Q: What does HSE06 give for an O vacancy near the interface of nitrided SiO2 on 4H-SiC(11-20) (5.3 Å from interface 1 in a-SiO2, coordinated by 2 Si) (remark: one site in one model; a metastable level; this method missed its lab check; includes rebonding)?
A: The vertical +2 → +1 trap level referenced to the VBM of 4H-SiC is 3.74 eV, the lattice relaxation energy following the vertical +2 → +1 transition is 3.62 eV and the mass-weighted distortion ΔQ (+2/+1) is 5.5 amu^½ Å.